Computed values

1. one Ni atom on free-standing monolayer InSe with one Se vacancy in the upper face, where it lands from below: r2SCAN+rVV10 net Bader charge of Ni 0.06 e, Hirshfeld spin moment of Ni 0.00 μ_B, total magnetisation 0 μ_B, closest Ni–Se distance 2.38 Å, closest Ni–In distance 2.55 Å